DFT results

r²SCAN run on HfTiNi2Ge4 in P4mm finished: energy of formation = -0.5 eV/atom
r²SCAN+rVV10 run on monoclinic C15H18N4O3 in P2_1 finished: energy of formation = -0.1 eV/atom
r²SCAN+rVV10 run on orthorhombic cesium iron sulfide (Cs3Fe2S4) in Pnma finished: energy of formation = -1.2 eV/atom
r²SCAN run on hexagonal YRh3Cu2 intermetallic in P6/mmm finished: energy of formation = -0.3 eV/atom
r²SCAN run on rhombohedral strontium calcium plutonium oxide (SrCa2PuO6) in R3 finished: energy of formation = -3.1 eV/atom
r²SCAN+rVV10 run on Ca2IrAl in R3m finished: energy of formation = -0.5 eV/atom
r²SCAN run on tetragonal TaW4Ge2Si8 in I4/mmm finished: energy of formation = -0.2 eV/atom
r²SCAN run on tetragonal strontium nickel aluminum germanide (Sr2Ni4AlGe3) in P-4m2 finished: energy of formation = -0.5 eV/atom
r²SCAN+rVV10 run on monoclinic calcium lanthanum silver telluride (Ca2LaAgTe4) in P2/m finished: energy of formation = -1.5 eV/atom
r²SCAN run on hexagonal yttrium iridium boride (YIrB) in P-6m2 finished: energy of formation = -0.8 eV/atom
r²SCAN run on Y4Ni3Cu in Pmm2 finished: energy of formation = -0.3 eV/atom
r²SCAN run on hexagonal Nb4AuC2Se in P-6m2 finished: energy of formation = -0.6 eV/atom
r²SCAN+rVV10 run on CsGeSb in P3m1 finished: energy of formation = -0.3 eV/atom
r²SCAN+rVV10 run on OsOBr2 in Immm finished: energy of formation = -0.6 eV/atom
r²SCAN run on tetragonal Y4Fe3Ga16 intermetallic in P4/mmm finished: energy of formation = -0.4 eV/atom
r²SCAN run on orthorhombic Rh6SiB2 in Immm finished: energy of formation = -0.4 eV/atom
r²SCAN run on tetragonal TiCo2Ir intermetallic in P4/mmm finished: energy of formation = -0.4 eV/atom
r²SCAN run on Pa2O2Se in P-3m1 finished: energy of formation = -2.8 eV/atom
r²SCAN run on orthorhombic gold scandium sulfide (AuSc6S4) in Cmcm finished: energy of formation = -1.7 eV/atom
r²SCAN+U run on Tl2Co(SO4)2·6H2O Tutton salt finished: energy of formation = -1.3 eV/atom
r²SCAN run on trigonal Zr10CoBi6 intermetallic in P-31m finished: energy of formation = -0.4 eV/atom
r²SCAN run on orthorhombic vanadium tungsten germanide (V6WGe) in Amm2 finished: energy of formation = -0.2 eV/atom
r²SCAN run on Zr4AsN3 in P63/mmc finished: energy of formation = -1.7 eV/atom
r²SCAN+rVV10 run on triclinic C17H12Cl5N4Re in P-1 finished: energy of formation = -0.1 eV/atom